We ran r2SCAN+rVV10 on neutral V_{Cd} in monoclinic Hg2Cd5Zn2Te3Se6 [C2] (Cd-rich) and found that its defect formation energy is 2.29 eV.
We ran HSE06 hybrid DFT on Ca7Ta8O27 [R3m] and found that its volume is 13.5 Å³/atom.
We ran r2SCAN+rVV10 on monoclinic LiGdHg30Se8S24 [Cm] (remark: the magnetic order is undecided) and found that its largest atomic moment is 6.97 μB.
We ran r2SCAN meta-GGA on the (10-1) facet of monoclinic rubidium mercury hydride (Rb2HgH4) [P21/m] and found that its ionization energy is 4.15 eV.
We ran r2SCAN meta-GGA on Cu3SeBr2 [Imm2] and found that its density is 5.40 g/cm³, its energy above competing phases is 31 meV/atom, its cohesive energy is 3.11 eV/atom and its states at Fermi level is 0.52 per eV per atom.
We ran r2SCAN meta-GGA on monoclinic molybdenum osmium iridium nitride (Mo6Os7Ir2N3) [Cm] and found that its volume is 12.9 Å³/atom.
When the (110) surface of Ge2ON2 [Cmc21] is calculated with r2SCAN+rVV10, the ionization energy is 6.81 eV.
When the (100) surface of ZrTi7N8 [Fm-3m] is calculated with r2SCAN meta-GGA, the adsorption energy of OH by r2SCAN is -1.77 eV.
When Cs7Sr4Ta6O20 [I4/mmm] is calculated with r2SCAN+rVV10, the volume is 27.0 Å³/atom.
When tetragonal U-Rh-Sn compound URh6Sn [P4/mmm] is calculated with r2SCAN meta-GGA, the shear modulus is 94 GPa and the Young's modulus is 249 GPa.
When Er2RhSi3 [Fddd] is calculated with r2SCAN+rVV10, the energy of formation is -0.99 eV/atom.
We ran HSE06 hybrid DFT on AgSbO3 [R-3c] and found that its net moment is 0.00 μB/atom.
We ran r2SCAN meta-GGA on the hexagonal Sc2ON (0001) surface [P63/mmc] and found that its surface energy is 1.83 J/m2.
When tetragonal cobalt iridium germanide (Co3Ir8Ge4) [P4/mmm] is calculated with r2SCAN meta-GGA, the energy of formation is -0.09 eV/atom.
When HoNi4Tl [F-43m] is calculated with r2SCAN meta-GGA, the energy of formation is -0.27 eV/atom.
We ran r2SCAN+rVV10 on monoclinic potassium scandium telluride (KSc21Te32) [P2/m] and found that its volume is 30.1 Å³/atom.
We ran r2SCAN meta-GGA on the tetragonal ordered ScAs0.5P0.5 (111) surface [P4/nmm] and found that its surface energy is 0.89 J/m2.
We ran r2SCAN meta-GGA on NbAl [Cmmm] and found that its density is 5.97 g/cm³, its energy above competing phases is 49 meV/atom, its cohesive energy is 5.36 eV/atom and its states at Fermi level is 0.41 per eV per atom.
When rhombohedral La2AsN [R-3m] is calculated with r2SCAN+rVV10, the energy of formation is -1.55 eV/atom.
When Ag(BF4)F2 [P-1] is calculated with r2SCAN+rVV10, the density is 3.95 g/cm³, the energy above competing phases is 11 meV/atom and the cohesive energy is 3.93 eV/atom.
As measured, BaSi (Cmcm) has a density of 4.433 g/cm³ (X-ray). When orthorhombic barium monosilicide (BaSi) [Cmcm] is calculated with r2SCAN meta-GGA, the density is 4.34 g/cm³, the energy above competing phases is -30 meV/atom, the cohesive energy is 3.88 eV/atom and the states at Fermi level is 0.24 per eV per atom.
When GeSi35C36 [P3m1] is calculated with r2SCAN meta-GGA, the energy of formation is -0.26 eV/atom.
When rhombohedral scandium zirconium tungsten nitride (Sc4Zr3WN8) [R-3m] is calculated with r2SCAN meta-GGA, the volume is 11.4 Å³/atom.
We ran r2SCAN meta-GGA on orthorhombic scandium indium telluride (ScIn2Te4) [Cmmm] and found that its energy of formation is -0.74 eV/atom.
We ran r2SCAN+rVV10 on monoclinic cesium scandium oxide (CsScO2) [P21/m] and found that its net moment is 0.00 μB/atom.
When Ir2Pd [P-3m1] is calculated with DFT-LDA, the density is 19.52 g/cm³, the energy above competing phases is 15 meV/atom and the states at Fermi level is 1.18 per eV per atom.
When the monoclinic Li2Ca2ZnGeAs4 (001) surface [C2/m] is calculated with r2SCAN meta-GGA, the work function is 3.89 eV.
We ran r2SCAN meta-GGA on the (11-20) facet of trigonal platinum germanide (Pt8Ge) [P-31m] and found that its surface energy is 1.49 J/m2.
We ran r2SCAN+rVV10 on tetragonal thallium indium phosphide (TlInP2) [I-42d] and found that its volume is 26.3 Å³/atom.
When tetragonal Th-Ru compound ThRu3 [P4/mbm] is calculated with r2SCAN meta-GGA, the net moment is 0.00 μB/atom.
When tetragonal tantalum borate (TaBO4) [I41/amd] is calculated with an optimally tuned hybrid (PBE-based), the tuned share of exact exchange at short range is 27.0 % and the spread of the Wannier function that it's tuned on is 0.98 Å².
When monoclinic yttrium hafnium oxide (Y2HfO5) [C2/c] is calculated with r2SCAN meta-GGA, the shear modulus is 47 GPa and the Young's modulus is 121 GPa.